DFT results

Within r²SCAN+D3(BJ), C<sub>22</sub>H<sub>32</sub>Te<sub>4</sub> (P-1) is found to have an E<sub>f</sub> of 0.0 eV per atom.

Within GGA-PBEsol, Co<sub>7</sub>Pt (Fmm2) is found to have an E<sub>f</sub> of 0.0 eV per atom.

Ru<sub>2</sub>As<sub>3</sub>N (Pm) was studied in HSE (remark: doubtful: it includes the strain energy of another functional's geometry), where its E<sub>f</sub> equals -0.1 eV per atom.

C<sub>26</sub>H<sub>12</sub>Se<sub>8</sub> (P-1) was studied in PET-MAD-S 1.6+D3(BJ) (machine-learned potential), where its E<sub>f</sub> equals 0.2 eV per atom.

Within GGA-PBEsol, Y<sub>3</sub>Mn<sub>4</sub>Ge<sub>4</sub> (Immm) is found to have an E<sub>f</sub> of -0.5 eV per atom.

Within r²SCAN, Mg<sub>3</sub>RuPd<sub>2</sub>Ge<sub>3</sub> (P-62m) is found to have an E<sub>f</sub> of -0.5 eV per atom.

In<sub>5</sub>C<sub>3</sub>N (P6<sub>3</sub>mc) was studied in r²SCAN, where its E<sub>f</sub> equals 0.7 eV per atom.

Within GGA-PBEsol, CaCuOS (P6<sub>3</sub>mc) is found to have an E<sub>f</sub> of -1.5 eV per atom.

LiZrPdIn (P4/nmm) was studied in vdW-DF, where its E<sub>f</sub> equals -0.4 eV per atom.

Cr<sub>3</sub>Hf<sub>4</sub> (I4/mmm) was studied in GGA-PBEsol, where its E<sub>f</sub> equals 0.2 eV per atom.

Within PET-OMat-S (machine-learned potential), Hf<sub>6</sub>P<sub>2</sub>As (P-62m) is found to have an E<sub>f</sub> of -0.8 eV per atom.

Within GGA-PBEsol, Ga<sub>5</sub>NAs<sub>3</sub>Sb (R3m) is found to have an E<sub>f</sub> of -0.1 eV per atom.

Within PBEsol+D3(BJ), In<sub>3</sub>GaAl<sub>2</sub>N<sub>6</sub> (Cm) (remark: doubtful: it includes the strain energy of another functional's geometry) is found to have an E<sub>f</sub> of -0.8 eV per atom.

Ru<sub>5</sub>CoNi<sub>2</sub> (I4/mmm) was studied in PET-OMat-S (machine-learned potential), where its E<sub>f</sub> equals 0.2 eV per atom.

Within r²SCAN+rVV10, RbAuF4 (P4/mmm) (remark: doubtful: it includes the strain energy of another functional's geometry) is found to have an E<sub>f</sub> of -1.8 eV per atom.

Within SOGGA, SnZn3Se3Te (R3m) (remark: doubtful: it includes the strain energy of another functional's geometry) is found to have an E<sub>f</sub> of -0.4 eV per atom.